| Crystal | Symmetry | System | Method | Remark | Result |
|---|---|---|---|---|---|
| H-terminated Ge(100)-(2×1) (one H per dimer atom) | - | etch step (*Ge)GeF3 + HF(g) → *GeH + GeF4(g) (HF breaking the last Ge-Ge back bond; once the site has reacted with 2 HF), 1.28 nm² supercell | r2SCAN+rVV10 | not checked against measurements; may include the relief of strain in an etched pit | ΔE (separated reactants → separated products) 0.48 eV; energy of the adsorbed products relative to the separated reactants 0.39 eV; desorption energy of the gas-phase product 0.09 eV |
| Si | P63/mmc | Bi on Si's site at the I3 (T2) stacking fault on (0001), charge +1 | r2SCAN (VASP) | - | Bader charge of Bi at the site nearest the fault plane -0.3 e; d_min(Bi–Si) at the site closest to the fault plane 2.615 Å; distance of the Bi atom from its nominal position when occupying the site nearest the fault plane 0.01 Å; bismuth Bader net charge away from the fault (bulk-like site) -0.3 e; smallest bismuth–silicon separation well away from the fault 2.617 Å; off-center displacement of Bi far from the fault 0.02 Å |
| wurtzite ZnO with Na on 8.33% of the cation sites and Y on 8.33% of the cation sites | - | stress-free, one quasi-random Zn40Na4Y4O48 cell | r2SCAN+rVV10 | not checked against measurements | √(C_33^D/ρ) 5.85 km s⁻¹ |
| Os₂Al₃ intermetallic | I4/mmm, no. 139 | Alᵢ center | LAK + defect scattering theory | not checked against measurements; may not be converged with the cell's size; a host atom left its site as it relaxed; spin-orbit coupling would change it | Tr(Δρ_0)/(3c) (c → 0) 40.8 μΩ cm per at.% |
| reaction Ru(C2H5)Cp(CO)2* → Ru(cyclo[CCHCHCHCH])(C2H5)(CO)2* + H* on Ru(0001) | - | - | RPBE//rev-vdW-DF2 | this method puts whole depositions too far uphill; a ligand is bound by another atom than usual | reaction energy E_rxn, non-interacting separate adsorbates -1.13 eV |
| a free-standing (100) film of 6 cation layers cut from polar orthorhombic (Pca21) HfO2 | - | polar axis c, 1×2 cell, bare, doped with 1 Al for Hf and 1 interstitial H per 51 Å² cell, dopants in the middle layers | r2SCAN+rVV10 | not checked against measurements; the doped film is only metastable | average effective coordination number of Al 6.0; average Al bond length 1.931 Å; average Bader effective charge of Al 2.52 e; closest Al···H contact distance 2.24 Å; bond-vector change averaged over bonds far from the dopants 0.04 Å |
| bare Ir(111) slab | - | Si atom (bonded to 2 H and 2 I) of intact adsorbed SiH2I2, adsorbate coverage of 0.98 per nm² | r2SCAN ΔSCF on r2SCAN+rVV10 geometries | not checked against measurements; at best metastable, as a reacted form is lower | Si 2p3/2 XPS chemical shift vs. Si bonded to 2 H and 2 I in SiH₂I₂ vapor with the adsorbate-free surface's work function added -1.46 eV; initial-state component of the Si 2p3/2 chemical shift with respect to silicon bonded to 2 hydrogen and 2 iodine atoms in gaseous SiH₂I₂, after adding the work function of the surface before adsorption 1.37 eV; final-state (screening) part of the Si 2p3/2 shift (relative to Si bonded to 2 H and 2 I in gaseous SiH2I2, after adding the adsorbate-free surface's work function) -2.83 eV |
| tantalum disilicide (TaSi₂) | P6₂22, no. 180 | Ta-site Mg at a (0001) planar stacking fault (SF), one half-crystal displaced by 1/6[21̄1̄0] relative to the other | PBEsol on r2SCAN geometries | not checked against measurements | E_seg at the site nearest the fault plane, negative for binding 0.234 eV; minimum segregation energy among sites near the fault, negative if attractive 0.067 eV |